First-principles data

| Compound | Case | Theory | Electron effective mass m* [m_0] |
|---|---|---|---|
| rhombohedral TaBiBa2O6 | under biaxial strain of +1% in the (0001) plane | PBEsol | 0.49 |